orthorhombic lead ytterbium sulfide PbYb₂S₄(001) surface (space group Pnma, orthorhombic), Pb-terminated, with S, S and 2 Yb beneath by r²SCAN+rVV10 -> directionally averaged tensile surface stress 0.8 N/m
tetragonal Tl₅Se₂I(101) surface (space group I4/mcm, tetragonal), terminated by a half layer of Tl, with Se beneath by r²SCAN+rVV10 -> directionally averaged tensile surface stress 0.4 N/m
Sc6InS3 (space group P21/m), (10-2) surface, ending in ScIn over Sc4S by r²SCAN -> directionally averaged tensile surface stress 0.8 N/m
orthorhombic Sr₂Fe₃O₃Se₂(010) surface (space group Pbam, orthorhombic), Se-terminated, with Sr beneath by r²SCAN -> directionally averaged tensile surface stress 0.7 N/m
cubic indium gallium antimonide In₃GaSb₄(100) surface (space group P4̄3m, cubic), terminated by a half layer of In, with 2 Sb beneath by r²SCAN+rVV10 -> directionally averaged tensile surface stress 0.5 N/m
orthorhombic lanthanum palladium germanide LaPd₂Ge(010) surface (space group Pnma, orthorhombic), Pd-terminated, with LaGe beneath by r²SCAN -> directionally averaged tensile surface stress 0.5 N/m
tetragonal Mo-Ni compound MoNi₄(121) surface (space group I4/m, tetragonal), MoNi₄-terminated, with MoNi₄ beneath by r²SCAN -> directionally averaged tensile surface stress 2.9 N/m
Ti4NiC2 (space group Cmcm), (130) surface, ending in TiNi over 2 Ti by r²SCAN -> directionally averaged tensile surface stress 2.2 N/m
hexagonal ZrP(101̄1) surface, terminated by a half layer of P, with P and Zr beneath by r²SCAN -> directionally averaged tensile surface stress 0.7 N/m
monoclinic zinc nickel oxide Zn₂Ni₃O₈(100) surface (space group C2/m, monoclinic), Zn-terminated, with 4 O beneath by r²SCAN+U -> directionally averaged tensile surface stress -2.4 N/m
orthorhombic BaZnGeSe₄(010) surface (space group Ama2, orthorhombic), terminated by a half layer of Ba, with Se beneath by r²SCAN+rVV10 -> directionally averaged tensile surface stress 0.0 N/m
Ba2HfTe2S2 (space group I4/mmm), (210) surface, ending in Ba2HfTe2S2 over Ba2HfTe2S2 by r²SCAN+rVV10 -> directionally averaged tensile surface stress 0.4 N/m